| formula | symmetry | system | experiment | functional | remark | vacuum work function [eV] |
|---|---|---|---|---|---|---|
| Cu | Fm-3m | (775) surface, unreconstructed, vicinal to (111) | Cu (Fm-3m): work function 4.7 eV (photoelectric) | RPBE on rescaled PBEsol geometries | not checked against measurements | 4.44 |